{"compound": "AlV2", "space_group": "I4/mmm", "method": "r2SCAN meta-GGA", "remark": "the magnetic order is undecided", "largest atomic moment [μB]": 0.68, "magnetisation [T]": 0.00, "size of the spin polarisation at Fermi level [%]": 0.00, "lead of parallel spins over the best other order [meV per magnetic atom]": -2.4}